Computed values

Crystal & Symmetry & System & Functional & Surface energy [J/m²] & lab value \\
\hline
Mn2Rh6B (111) & No. 225 & 13.4 Å thin film & DFT-r2SCAN & 2.06 & - \\
B1 sodium chloride (001) & - & 5.6 Å thin film & DFT-PBEsol & 0.16 & surface energy = 0.3 J/m² ((001) face, extrapolated to 0 K, cleavage or contact angle) \\
In5P2As3 & I-4m2 & (100) surface, 6.4 Å film & DFT-r2SCAN & 0.67 & - \\
Zr2GaC (11-20) & No. 160 & 9.9 Å thin film & DFT-r2SCAN & 1.88 & - \\